Q: What does r2SCAN give for Li₂RbSb (space group R3m, No. 160)?
A: The calculated bandgap is 0.62 eV.

Task: estimate the MS1 result for LaTeBr (space group P4/nmm, No. 129).
Answer: calculated bandgap 0.99 eV

Q: What does LDA give for Co₂Fe₃Zr (space group Imm2, No. 44)?
A: The calculated bandgap is 0.00 eV.

Task: estimate the LDA+SOC result for Zr₂S₂SeTe (space group P3m1, No. 156).
Answer: calculated bandgap 0.00 eV

Q: What does HSE12 give for Y₄C₂SSe (space group P6̄m2, No. 187) (remark: doubtful)?
A: The calculated bandgap is 0.79 eV.

Q: What does HISS give for AlBaSr₂ (space group P4mm, No. 99)?
A: The calculated bandgap is 0.00 eV.

Task: estimate the PBEsol result for ZrO2 (space group Pca21).
Answer: calculated bandgap 3.86 eV
Experiment gives ZrO2 (phase not stated) a band gap of 5.7 eV (approximate).

Q: What does r2SCAN+rVV10 give for CdCu₂Sr₂O₂Se₂ (space group I4/mmm, No. 139) (fixed Sr₂Cu₂ZnO₂Se₂ cell)?
A: The calculated bandgap is 0.00 eV.

Q: What does HSE06+D3(BJ) give for Sn₂HfO₆ (space group R3̄, No. 148) (under 2 GPa)?
A: The calculated bandgap is 4.22 eV.

Task: estimate the r2SCAN result for Ag₂Pt₃Ba (space group P6/mmm, No. 191) (fixed BaPt₃Cu₂ cell).
Answer: calculated bandgap 0.00 eV

Task: estimate the LDA result for La₂SbTe (space group C2/m, No. 12).
Answer: calculated bandgap 0.00 eV

Q: What does HSE06 give for Sr₃Na₃AsSb₂ (space group P6̄2m, No. 189) (under 1.5 GPa)?
A: The calculated bandgap is 1.78 eV.